First-principles data

Fe2Rh (space group Cmmm, no. 65) by DFT (r2SCAN) -> ε2^inter(0.5 eV) 36, ε2^inter(0.75 eV) 58, ε2^inter(1 eV) 39, ε2^inter(1.25 eV) 31, ε2^inter(1.5 eV) 28, ε2^inter(2 eV) 25
Ta7B4C4 (space group Immm) by DFT (r2SCAN) -> ε2^inter(0.5 eV) 45, ε2^inter(0.75 eV) 32, ε2^inter(1 eV) 28, ε2^inter(1.25 eV) 24, ε2^inter(1.5 eV) 23, ε2^inter(2 eV) 31
GaSiTe4 (space group I-4) by r²SCAN+rVV10 -> ε2^inter(0.5 eV) 23, ε2^inter(0.75 eV) 7.5, ε2^inter(1 eV) 4.9, ε2^inter(1.25 eV) 2.9, ε2^inter(1.5 eV) 2.0, ε2^inter(2 eV) 1.6
Ca2YPd2 (space group P4/mbm, no. 127) by DFT (r2SCAN) -> ε2^inter(0.5 eV) 61, ε2^inter(0.75 eV) 33, ε2^inter(1 eV) 34, ε2^inter(1.25 eV) 29, ε2^inter(1.5 eV) 19, ε2^inter(2 eV) 14
Zr2ZnIn3 (space group Cmmm, no. 65) by DFT (r2SCAN) -> ε2^inter(0.5 eV) 30, ε2^inter(0.75 eV) 22, ε2^inter(1 eV) 22, ε2^inter(1.25 eV) 23, ε2^inter(1.5 eV) 23, ε2^inter(2 eV) 20
ScNi2Cu (space group I4/mmm) by DFT (r2SCAN) -> ε2^inter(0.5 eV) 17, ε2^inter(0.75 eV) 28, ε2^inter(1 eV) 43, ε2^inter(1.25 eV) 40, ε2^inter(1.5 eV) 38, ε2^inter(2 eV) 23
NbPt9Ga2 (space group P4/mmm, no. 123) by DFT (r2SCAN) -> ε2^inter(3 eV) 23, ε2^inter(5 eV) 7.7
Sc3Pd4P4 (space group Immm) by DFT (r2SCAN) -> ε2^inter(0.5 eV) 20, ε2^inter(0.75 eV) 22, ε2^inter(1 eV) 24, ε2^inter(1.25 eV) 18, ε2^inter(1.5 eV) 19, ε2^inter(2 eV) 18
Ti2Pd3Au2 (space group C2/m, no. 12) by DFT (r2SCAN) -> ε2^inter(0.5 eV) 45, ε2^inter(0.75 eV) 41, ε2^inter(1 eV) 35, ε2^inter(1.25 eV) 30, ε2^inter(1.5 eV) 26, ε2^inter(2 eV) 24
Mn2Ge (space group I4/mmm, no. 139) by DFT (r2SCAN) -> ε2^inter(3 eV) 12, ε2^inter(5 eV) 8.8
HfRhPdSn (space group F-43m) by DFT (r2SCAN) -> ε2^inter(0.5 eV) 31, ε2^inter(0.75 eV) 28, ε2^inter(1 eV) 22, ε2^inter(1.25 eV) 26, ε2^inter(1.5 eV) 16, ε2^inter(2 eV) 12
TaNbNi2B2 (space group Amm2) by DFT (r2SCAN) -> ε2^inter(0.5 eV) 37, ε2^inter(0.75 eV) 37, ε2^inter(1 eV) 35, ε2^inter(1.25 eV) 35, ε2^inter(1.5 eV) 31, ε2^inter(2 eV) 25
Ba4IrAg2 (space group C2/m, no. 12) by DFT (r2SCAN) -> ε2^inter(0.5 eV) 36, ε2^inter(0.75 eV) 25, ε2^inter(1 eV) 19, ε2^inter(1.25 eV) 16, ε2^inter(1.5 eV) 15, ε2^inter(2 eV) 12
Sr3LaSi8 (space group P-4m2, no. 115) by DFT (r2SCAN) -> ε2^inter(0.5 eV) 43, ε2^inter(0.75 eV) 40, ε2^inter(1 eV) 38, ε2^inter(1.25 eV) 28, ε2^inter(1.5 eV) 20, ε2^inter(2 eV) 14
ordered Hf0.5Ti1.5Cu (space group P4mm, no. 99) by DFT (r2SCAN) -> ε2^inter(0.5 eV) 60, ε2^inter(0.75 eV) 51, ε2^inter(1 eV) 40, ε2^inter(1.25 eV) 34, ε2^inter(1.5 eV) 29, ε2^inter(2 eV) 28
La2PbSe (space group I41/amd, no. 141) by r²SCAN+rVV10 -> ε2^inter(0.5 eV) 25, ε2^inter(0.75 eV) 21, ε2^inter(1 eV) 17, ε2^inter(1.25 eV) 15, ε2^inter(1.5 eV) 13, ε2^inter(2 eV) 9.1